{"formula": "SrCa3Sb4S8F4", "sg": "P1", "xc": "at 0 K, r2SCAN+rVV10", "largest clamped Pockels coefficient r [pm/V]": 1.79, "largest clamped n³r [pm/V]": 26.2, "clamped n³r over the permittivity along the field in the best direction [pm/V]": 1.78}